Computed values

When {Y12}[Al5Ga3](Al7Ga5)O48:Ce is calculated with ΔSCF with PBEsol, the luminescence photon energy ħω_em is 2.503 eV.